[DFT-LDA] Zr3Rh2PdAl3 (P-62m): ΔHf = -0.9 eV per atom
[DFT (PBEsol)] Au2Ga2Sn (P-3m1, #164): ΔHf = -0.2 eV per atom
[r2SCAN meta-GGA] ordered In0.25Ga0.75As0.75P0.25 (Pm, #6): ΔHf = -0.4 eV per atom
[PET-MAD-S 1.6+D3(BJ) (machine-learned potential)] ZnIn2GeN4 (I-42m, #121): ΔHf = -0.3 eV per atom
[r2SCAN meta-GGA] NaAlS2 (C2/c, #15): ΔHf = -1.4 eV per atom
[MS0] MgY2Zn (Fm-3m): ΔHf = -0.2 eV per atom
[r2SCAN+D3(BJ)-ATM+SOC] BaScAgS2Se (Cmcm, #63): ΔHf = -1.8 eV per atom
[DFT (PBEsol)] RaMgPH (P3m1): ΔHf = -0.7 eV per atom
[DFT-LDA] LaZrSbO6 (P312, #149): ΔHf = -3.1 eV per atom
[SCAN] B7P2N3Sb2 (R3m, #160) (remark: doubtful: it includes the strain energy of another functional's geometry): ΔHf = 0.3 eV per atom
[PET-OMAD-S (machine-learned potential)] AgGaSnS4 (I-4, #82): ΔHf = -0.5 eV per atom
[r2SCAN+rVV10] Ni6BSn2 (Fm-3m, #225): ΔHf = -0.2 eV per atom